Computed values

1. AuInPd (R3̄m, #166), (112̄0) face, 8.8 Å thick: PBEsol electronic DOS in a window of about ±0.2 eV centered on the Fermi energy 0.346 states/eV per atom
2. CoGaZr₄ (P4/mcc, #124), (101) face, 6.2 Å thick: PBEsol electronic DOS in a window of about ±0.2 eV centered on the Fermi energy 1.231 states/eV per atom
3. ZrIrP (Pnma), (100) surface, 16.2 Å film: HISS (remark: doubtful: it includes the strain energy of another functional's geometry) specific surface energy 2.7 J/m^2
4. ordered In₀.₈₇₅Al₀.₁₂₅ (Fm3̄m, #225), substitutional magnesium impurity at the indium site (next to 12 In), on 1 of 28 sublattice sites: BLYP (remark: doubtful) electronic DOS in a window of about ±0.4 eV centered on the Fermi energy 0.561 states/eV per atom
5. GaMg₂MnN₄ (Pmn2₁, #31), (010) face, 11.4 Å thick: WC (remark: doubtful: it includes the strain energy of another functional's geometry) specific surface energy 1.4 J/m^2
6. AlBi₂GaS₄ (C2/m, #12): MACE-MPA-0 (machine-learned potential) V/N 23 A^3/atom
7. NbO2I (Pnma): r2SCAN+D3(BJ) median of the energy distribution of optical transitions 5.229 eV
8. Al₃Mn₂Si₂ (Cm, #8), (010) face, 7.5 Å thick: vdW-DF-cx net spin moment 0.2 μB per atom